{"formula": "NdYZn2As2O2", "sg": "R3m, no. 160", "xc": "HSE06 hybrid DFT", "remark": "4f levels left out", "computed least direct gap [eV]": 1.72, "computed band gap with spin-orbit coupling [eV]": 1.50}
{"formula": "BeHf4Zr2Cl12", "sg": "P1", "xc": "HSE06 hybrid DFT", "computed least direct gap [eV]": 1.64}